Calculated properties

Task: estimate the ωB97M-V/C-PCM//B3LYP-D4 result for wet etching of the Si-N bond in SiF2-NH of the ring cluster SiF2NH(SiH2NH)2 (silicon nitride model) by HF and H3O⁺ (3 further explicit waters, etchant at 1 mol/L, its parts already together, associative path) (remark: this method missed its lab check; the change with temperature is unreliable; ωB97M-V's Si-N barriers are far below those from measured etch rates).
Answer: base-10 logarithm of the per-bond Eyring rate in s⁻¹ at 80 °C and a pre-associated etchant concentration of 1 mol L⁻¹ 8.0

Q: What does ωB97M-V/C-PCM//B3LYP-D4 give for hydrolytic Si–O bond scission of Si(OH)3-OH by H3O⁺ in aqueous acid (2 further explicit waters, etchant at 1 mol/L, associative path) (remark: this method missed its lab check; the change with temperature is unreliable; probably too high, as the hydronium must stay beside the bond)?
A: The log10 of the per-bond transition state theory rate in s⁻¹ at 80 °C in 1 M etchant is 3.6 and the log10 of the per-bond transition state theory rate in s⁻¹ at 160 °C in 1 M etchant is 3.8.

Task: estimate the ωB97M-V/C-PCM//B3LYP-D4 result for Si–N bond cleavage in the silicon nitride cluster model SiH(OH)2-NHSiH3 by two HF molecules in aqueous solution (3 further explicit waters, etchant at 1 mol/L, its parts already together, associative path) (remark: this method missed its lab check; the change with temperature is unreliable; ωB97M-V's Si-N barriers are far below those from measured etch rates).
Answer: base-10 logarithm of the per-bond Eyring rate in s⁻¹ at 80 °C and a pre-associated etchant concentration of 1 mol L⁻¹ 4.1

Q: What does ωB97M-V/C-PCM//B3LYP-D4 give for the Si–N bond-breaking reaction between HF2⁻ and a cluster mimicking silicon nitride (Si(NH2)2(OH)-NHSiH3) under aqueous conditions (6 further explicit waters, etchant at 1 mol/L, associative path) (remark: this method missed its lab check; the change with temperature is unreliable; probably overstates the barrier, as another protonated group would leave first; a lower path may exist; ωB97M-V's Si-N barriers are far below those from measured etch rates)?
A: The log10 of the per-bond transition state theory rate in s⁻¹ at 80 °C in 1 M etchant is 1.4.

Q: What does LC-ωPBE-D3(BJ)/SMD//B3LYP-D4 give for the aqueous-phase reaction of HF2⁻ with Ge(OH)F2-GeH3 (Ge cluster model) that breaks the Ge-Ge bond (3 further explicit waters, etchant at 1 mol/L, associative path) (remark: this method missed its lab check; the change with temperature is unreliable; B3LYP-D4 and ωB97M-V disagree, so the saddle may be misplaced; ωB97M-V's barriers for Ge and SiGe are far above those from measured etch rates)?
A: The log10 of the per-bond transition state theory rate in s⁻¹ at 80 °C in 1 M etchant is -12.3.

Q: What does PBE0-D3(BJ)/SMD//B3LYP-D4 give for the aqueous cleavage of the Ti-O bond of Ti(OH)3-OTi(OH)3 (a cluster model of TiO2) by OH⁻ (6 further explicit waters, etchant at 1 mol/L, hydrolysis) (remark: this method missed its lab check; the change with temperature is unreliable; the metal has fewer neighbors than in many solids, so may react far more easily than its film; the metal may hold too few waters; ωB97M-V's barriers on metals are below measured ones; forms with a further bridge, which can be much lower, were left out)?
A: The log10 of the per-bond transition state theory rate in s⁻¹ at 80 °C in 1 M etchant is 6.2.

Task: estimate the ωB97M-V/C-PCM//B3LYP-D4 result for the aqueous oxidation of the Si-H bond of SiH(SiH3)(OH)-H (a cluster model of silicon) by peracetic acid (3 further explicit waters, etchant at 1 mol/L, multistep oxidation) (remark: this method missed its lab check; the change with temperature is unreliable).
Answer: log10 of the per-bond transition state theory rate in s⁻¹ at 80 °C in 1 M etchant -4.3

Task: estimate the r²SCAN-D4/SMD//B3LYP-D4 result for aqueous-phase silicon–nitrogen bond scission by H3PO4 with H3O⁺ participation in silicon oxynitride modeled as the Si(OSiH3)(NH2)2-NHSiH3 cluster (3 further explicit waters, etchant at 1 mol/L, its parts already together, associative path) (remark: this method missed its lab check; the change with temperature is unreliable; probably overstates the barrier, as another protonated group would leave first; ωB97M-V's Si-N barriers are far below those from measured etch rates).
Answer: base-10 logarithm of the per-bond Eyring rate in s⁻¹ at 80 °C and a pre-associated etchant concentration of 1 mol L⁻¹ 7.2 and base-10 logarithm of the per-bond Eyring rate in s⁻¹ at 160 °C and a pre-associated etchant concentration of 1 mol L⁻¹ 8.2

Q: What does LC-ωPBE-D3(BJ)/SMD//B3LYP-D4 give for the OH⁻-mediated aqueous cleavage of the Ge-Ge bond of Ge(OH)-Ge at a cage corner, in a ten-atom germanium cluster model capped with H mimicking a (111) face (3 further explicit waters, etchant at 1 mol/L, direct path with no adduct) (remark: this method missed its lab check; the change with temperature is unreliable; ωB97M-V's barriers for Ge and SiGe are far above those from measured etch rates)?
A: The log10 of the per-bond transition state theory rate in s⁻¹ at 80 °C in 1 M etchant is -4.4.

Task: estimate the LC-ωPBE-D3(BJ)/SMD//B3LYP-D4 result for the aqueous cleavage of the Si-H bond of Si(OH)-H on an edge of a ten-atom cage cut from silicon and capped with H, as on a (100) face (a cluster model of silicon) by F⁻ with NH4⁺ (3 further explicit waters, etchant at 1 mol/L, its parts already together, associative path) (remark: this method missed its lab check; the change with temperature is unreliable).
Answer: base-10 logarithm of the per-bond Eyring rate in s⁻¹ at 80 °C and a pre-associated etchant concentration of 1 mol L⁻¹ -0.3

Q: What does LC-ωPBE-D3(BJ)/SMD//B3LYP-D4 give for the aqueous cleavage of the Si-C bond of Si(OH)2F-CH2SiH3 (a cluster model of SiC or SiCO) by F⁻ with NH4⁺ (3 further explicit waters, etchant at 1 mol/L, its parts already together, associative path) (remark: this method missed its lab check; the change with temperature is unreliable)?
A: The base-10 logarithm of the per-bond Eyring rate in s⁻¹ at 80 °C and a pre-associated etchant concentration of 1 mol L⁻¹ is -13.3.

Q: What does ωB97M-V/C-PCM//B3LYP-D4 give for aqueous etching of the Hf–O linkage of the cluster Hf(OH)3-OY(OH)2(H2O), a model of doped or mixed HfO2, by HF (3 further explicit waters, etchant at 1 mol/L, a path on which the metal first binds the new group) (remark: this method missed its lab check; the change with temperature is unreliable; a structure keeps a stray imaginary mode; the metal has fewer neighbors than in many solids, so may react far more easily than its film; the metal may hold too few waters; ωB97M-V's barriers on metals are below measured ones; forms with a further bridge, which can be much lower, were left out)?
A: The log10 of the per-bond transition state theory rate in s⁻¹ at 80 °C in 1 M etchant is 3.9.

Q: What does LC-ωPBE-D3(BJ)/SMD//B3LYP-D4 give for Si–Si bond oxidation in SiH2(SiH3)-SiH3 (Si cluster model) by aqueous HO2⁻ (1 further explicit water, etchant at 1 mol/L, multistep oxidation) (remark: this method missed its lab check; the change with temperature is unreliable; with so few waters the barrier may be far off)?
A: The log10 of the per-bond transition state theory rate in s⁻¹ at 80 °C in 1 M etchant is 2.7.

Task: estimate the LC-ωPBE-D3(BJ)/SMD//B3LYP-D4 result for the cleavage of the W–O bond by aqueous OH⁻ in the WO2(OH)-OWO2OH cluster model of WO3 (6 further explicit waters, etchant at 1 mol/L, hydrolysis) (remark: this method missed its lab check; the change with temperature is unreliable; the metal has fewer neighbors than in many solids, so may react far more easily than its film; the metal may hold too few waters; ωB97M-V's barriers on metals are below measured ones; forms with a further bridge, which can be much lower, were left out).
Answer: log10 of the per-bond transition state theory rate in s⁻¹ at 80 °C in 1 M etchant 7.0

Q: What does LC-ωPBE-D3(BJ)/SMD//B3LYP-D4 give for HF2⁻ attack on Si(OH)3-OH in aqueous solution with Si–O bond cleavage (4 further explicit waters, etchant at 1 mol/L, associative path) (remark: this method missed its lab check; the change with temperature is unreliable)?
A: The log10 of the per-bond transition state theory rate in s⁻¹ at 80 °C in 1 M etchant is 3.1.

Q: What does PBE0-D3(BJ)/SMD//B3LYP-D4 give for the reaction in which H2O2 oxidizes the Si-Si bond of the silicon model cluster Si(OH)3-SiH2OH in water (3 further explicit waters, etchant at 1 mol/L, multistep oxidation) (remark: this method missed its lab check; the change with temperature is unreliable)?
A: The log10 of the per-bond transition state theory rate in s⁻¹ at 80 °C in 1 M etchant is -1.0.

Task: estimate the LC-ωPBE-D3(BJ)/SMD//B3LYP-D4 result for the aqueous cleavage of the Ge-Si bond of GeH2-Si on an edge of a ten-atom cage cut from silicon and capped with H, as on a (100) face, with Si elsewhere (a cluster model of SiGe) by OH⁻ (3 further explicit waters, etchant at 1 mol/L, direct path with no adduct) (remark: this method missed its lab check; the change with temperature is unreliable; ωB97M-V's barriers for Ge and SiGe are far above those from measured etch rates).
Answer: log10 of the per-bond transition state theory rate in s⁻¹ at 80 °C in 1 M etchant -8.2

Task: estimate the r²SCAN-D4/SMD//B3LYP-D4 result for Si-H bond oxidation of SiH3-H by H2O2/HF in water (3 further explicit waters, etchant at 1 mol/L, its parts already together, one-step oxidation) (remark: this method missed its lab check; the change with temperature is unreliable).
Answer: base-10 logarithm of the per-bond Eyring rate in s⁻¹ at 80 °C and a pre-associated etchant concentration of 1 mol L⁻¹ -2.9

Q: What does PBE0-D3(BJ)/SMD//B3LYP-D4 give for neutral hydrolysis of the Zr–N bond of ZrF3-NH2 (a model cluster for the oxidized zirconium nitride surface) in water (3 further explicit waters, in pure water, hydrolysis) (remark: this method missed its lab check; the change with temperature is unreliable; the metal has fewer neighbors than in many solids, so may react far more easily than its film; the metal may hold too few waters; ωB97M-V's barriers on metals are below measured ones)?
A: The per-bond log10 TST rate (rate in s⁻¹) in water alone at T = 80 °C is 4.8 and the per-bond log10 TST rate (rate in s⁻¹) in water alone at T = 160 °C is 6.2.

Task: estimate the LC-ωPBE-D3(BJ)/SMD//B3LYP-D4 result for the cleavage of the Sc–O bond by aqueous HF2⁻ in the Sc(OH)F(H2O)-OSc(OH)2(H2O) cluster model of Sc2O3 (3 further explicit waters, etchant at 1 mol/L, a path on which the metal first binds the new group) (remark: this method missed its lab check; the change with temperature is unreliable; the metal has fewer neighbors than in many solids, so may react far more easily than its film; the metal may hold too few waters; ωB97M-V's barriers on metals are below measured ones; forms with a further bridge, which can be much lower, were left out).
Answer: log10 of the per-bond transition state theory rate in s⁻¹ at 80 °C in 1 M etchant 5.5

Task: estimate the PBE0-D3(BJ)/SMD//B3LYP-D4 result for Si-Si bond oxidation by CH3CO3H with HF in aqueous solution, SiH2(OH)-SiH3 cluster model of silicon (3 further explicit waters, etchant at 1 mol/L, its parts already together, multistep oxidation) (remark: this method missed its lab check; the change with temperature is unreliable).
Answer: base-10 logarithm of the per-bond Eyring rate in s⁻¹ at 80 °C and a pre-associated etchant concentration of 1 mol L⁻¹ 0.7

Q: What does r²SCAN-D4/SMD//B3LYP-D4 give for the wet-etch step in which aqueous F⁻ breaks the Si-O bond of the SiO2 cluster model SiF3-OSiH3 (4 further explicit waters, etchant at 1 mol/L, associative path) (remark: this method missed its lab check; the change with temperature is unreliable)?
A: The log10 of the per-bond transition state theory rate in s⁻¹ at 80 °C in 1 M etchant is 8.3.

Task: estimate the ωB97M-V/SMD//B3LYP-D4 result for the Si–O bond-breaking reaction of the HF2⁻ anion with the gallium silicate cluster Si(OH)3-OGa(OH)2(H2O) in water (3 further explicit waters, etchant at 1 mol/L, associative path) (remark: this method missed its lab check; the change with temperature is unreliable; the metal has fewer neighbors than in many solids, so may react far more easily than its film; the metal may hold too few waters; forms with a further bridge, which can be much lower, were left out).
Answer: log10 of the per-bond transition state theory rate in s⁻¹ at 80 °C in 1 M etchant 6.3

Q: What does r²SCAN-D4/SMD//B3LYP-D4 give for aqueous Ge–Ge hydrolysis of the germanium model cluster GeH2(GeH3)–GeH3 (1 further explicit water, in pure water, direct path with no adduct) (remark: this method missed its lab check; the change with temperature is unreliable; a lower path may exist; ωB97M-V's barriers for Ge and SiGe are far above those from measured etch rates)?
A: The per-bond log10 TST rate (rate in s⁻¹) in water alone at T = 80 °C is -15.2 and the per-bond log10 TST rate (rate in s⁻¹) in water alone at T = 160 °C is -11.2.